formula  symmetry  case  method  remark  result
H_i in a-In-Sn-O (In:Sn = 5:1)  -  model 3 (155 atoms/cell)  r2SCAN  a learned potential made the glass; the activation energy is too high, to judge by measurements on In-Ga-Zn oxides  long-range migration barrier from the deepest site (charge +1) 1.42 eV
Si(100)-2×1 fully covered by Cl-Si-Si-Cl dimers  -  recoil ejection of Si from the surface, Si kicked along the outward surface normal with 13.44 eV, bonded by 4 Si-Si bonds, 3.15 Å beneath the topmost atom, 1.18 nm² supercell, T = 0 K, single trajectory  r²SCAN molecular dynamics  -  rise of the Si (at 5.71 fs) 0.54 Å; rise of the Si (at 12.03 fs) 1.07 Å; rise of the Si (at 17.96 fs) 1.51 Å; rise of the Si (at 25.81 fs) 2.03 Å; rise of the Si (at 34.89 fs) 2.54 Å; rise of the Si (at 45.49 fs) 3.01 Å
standard-density a-SiO₂ network prepared by the bond-switch technique  -  one Xe atom, at one cell's bottleneck, in a ring of 10 Si and 10 O atoms, centred 2.56 Å from the nearest atom of the undisturbed glass, closest contact Xe to O 2.92 Å, at the transition state  r²SCAN+rVV10  the glass is a bond-switching model  Bader charge of Xe 0.06 e; largest displacement of an atom of the glass 0.37 Å; strain energy of the glass 0.55 eV
aluminum nitride (AlN)  -  (Zr(Al) + Ti(Al)) complex, charge +1, spin 1/2, about Cs symmetry, nucleus: Zr with 5 N at 2.03 to 2.87 Å, part of the defect, 3.12 Å from the atom with the most spin  r²SCAN on HSE06 geometries  -  net spin on the atom (in its Voronoi cell) 0.075 electrons
diffusion of the pair of substitutional S and a vacancy on Si sites along the (112)[1-10] symmetric tilt grain boundary in C11b MoSi2  -  -  PBEsol  not checked against measurements  migration barrier (along [1-10]) 2.40 eV; migration barrier (along [11-1]) 3.23 eV; migration barrier in the easiest direction minus the bulk's 1.28 eV; migration barrier in the easiest direction minus the bulk's, plus the segregation energy -1.07 eV
reaction Ti(N(CH3)2)2Cl2* → Ti(CH3NCH2)(N(CH3)2)Cl2* + H* on Si-terminated C54-TiSi2(111) precovered with 8.8 Cl per nm²  -  1.36 nm² surface supercell  rev-vdW-DF2  this method missed its lab check on clean surfaces' barriers; the barrier may be too high, as the path starts above the reactants' lowest state; the surface itself rearranges; counts from the reactant's rearranged layer; the top may be too high, as its layer is in a higher form than the reactant's; the search may have missed a lower arrangement of the layer; may include a further rebuilding of the surface  energy of the transition state relative to the gas-phase reactant 0.91 eV
reaction PtCl2(CO)2* → PtCl2(CO)* + CO* on Si-terminated PtSi(011) (axes b < a < c) precovered with 3.8 N(CH3)2 per nm²  -  1.58 nm² surface supercell  optB88-vdW//rev-vdW-DF2  the same calculation in rev-vdW-DF2 missed its lab check on clean surfaces' barriers; DFT didn't follow the whole path; it binds differently on the clean surface; the clean surface's value is doubtful  energy of the transition state less that on the clean surface, both relative to the gas 1.06 eV
InGaZnO₄ (amorphous, quench rate = 270 K/ps)  -  O atom (neighbours Zn at 1.92 Å (which has 4 O), In at 2.08 Å (6 O), In at 2.09 Å (5 O)), defect-free cell from quench 5, reconstructed into a lower-energy geometry, 1 eV spectral smearing, energy scale anchored to the experimental peak of ZnO  r²SCAN with a full core hole  such values missed their lab check; a learned potential made the glass  onset of the O K-edge absorption (where the cross-section reaches 0.25 Mb) 531.43 eV; centroid of the O K-edge absorption (over 528 to 548 eV) 538.05 eV; peak energy of the O K-edge absorption (1st of 2 peaks) 534.2 eV; peak energy of the O K-edge absorption (2nd of 2 peaks) 536.4 eV
GaP  F-43m  recoiling P atom, bonded to 4 Ga, 144-atom cell at 0 K, kicked along [-0.2 -1 -0.57], 29° from pointing at a bonded neighbour, on a line that passes 1.1 Å from the Ga atom 2.1 Å ahead  r²SCAN molecular dynamics  -  farthest excursion of the struck atom (after a recoil of 29.7 eV) 3.43 Å; farthest excursion of the struck atom (after a recoil of 35.7 eV) 3.15 Å; farthest excursion of the struck atom (after a recoil of 39.1 eV) 3.19 Å; farthest excursion of the struck atom (after a recoil of 42.8 eV) 5.33 Å
polar orthorhombic (Pca21) Hf0.5Zr0.5O2 with Ba on 3.12% of the cation sites and W on 3.12% of the cation sites  -  stress-free, one quasi-random Hf15Zr15BaWO64 cell, uniform polarization reversal through the tetragonal structure  PBEsol  the same calculation in r2SCAN+rVV10 missed its lab check; the tetragonal structure is no minimum here, so the path may pass by others; real films switch at far lower fields  intrinsic coercive field from the path's steepest slope (forward) 9.5 MV/cm; intrinsic coercive field from the path's steepest slope (backward) 10.0 MV/cm
Ru(dmpd)2* → Ru(CH₃C(CH)CHC(CH₂)CH₃)(dmpd)* + H* on Ru(101̄5) + 5.9 NH/nm²  -  1.69 nm² cell, dmpd: 2,4-dimethylpentadienyl  harmonic transition-state theory on optB88-vdW//rev-vdW-DF2  the same calculation in rev-vdW-DF2 missed its lab check on clean surfaces' barriers; the layer rearranges into a higher form than its reference, and a lower one may exist; the search may have missed a lower arrangement of the layer; may be too fast, as any rise to the separated fragments isn't counted  log10 of the forward rate constant in s⁻¹ (200 °C) 9.8; log10 of the forward rate constant in s⁻¹ (300 °C) 10.3; log10 of the forward rate constant in s⁻¹ (400 °C) 10.7; log10 of the reaction probability per collision from the gas (300 °C, if the layer doesn't block it) 0.0
a-HfO₂ with 6.7 surface OH sites per nm²  -  band of the Mo-O stretch of O bonded to Mo (one mode per cell) at the reacting site after the step O-H* + MoO2Cl2 → O-MoO2Cl* + HCl, 1.2 nm² supercell  PBEsol  not checked against measurements; one small patch, and a learned potential made the glass; the product may have lower forms; rough, from few k-points  infrared intensity (per cell, summed over both in-plane directions) 17 km/mol
monoclinic ZrO₂  P2₁/c, No. 14  Cᵢ defect, total spin moment of 0 μB in the 0 charge state and 1 μB in the -1 charge state, with a metastable structure in the 0 charge state  r²SCAN + one-dimensional multiphonon theory with HSE06 coupling  one charge is never the lowest (negative U); the host also self-traps holes; other routes probably dominate; depends on where the coupling is taken; such values missed their lab check badly, and real capture can be far faster  direct multiphonon capture cross-section at 300 K (hole capture at charge -1) 9.2e-18 cm²
4H-SiC  P63mc  Sc on Si's site next to Ti on Si's site, 4H polytype, charge -1, on the Si site with 4 C at 1.88 to 1.89 Å, atom: Ti with 4 C at 1.92 to 2.03 Å, part of the defect  PBEsol ΔSCF on r²SCAN geometries  such values missed their lab check, which had only other elements  core-level Ti 2p binding-energy shift (relative to Ti on Si's site at charge 0) -0.62 eV
amorphous In-Ga oxide (In:Ga = 1:5)  -  O atom (bonded to 1 In and 2 Ga; 3.94 Å from the defect) at an O vacancy holding two H (charge +2; as one H on metal and a hydroxyl; the missing O was bonded to 3 Ga; nearest metals Ga at 1.9 Å, Ga at 2.2 Å, Ga at 2.3 Å, In at 3.5 Å and Ga at 3.7 Å)  r2SCAN  not checked against measurements; a learned potential made the glass; without the cell's charged background, about 0.2 eV higher per unit of positive charge; with the core hole its sign may differ  initial-state O 1s binding-energy shift (relative to its element's mean in the defect-free film) -0.18 eV; initial-state O 1s binding-energy shift (relative to the same atom without the defect) 0.03 eV
hydroxylated α-Al2O3(0001), with 15.3 bridging OH per nm²  -  reaction O-H* + Nb(OEt)5 → O-Nb(OEt)4* + EtOH (first ligand exchange), 1.37 nm² cell  r²SCAN+rVV10  -  highest occupied level of the slab (after the step, with any gaseous product gone, relative to vacuum) -5.08 eV; lowest unoccupied level of the slab (after the step, with any gaseous product gone, relative to vacuum) -1.43 eV; change in the cell's outward dipole (after the step, with any gaseous product gone, from the surface before the step) 0.37 e Å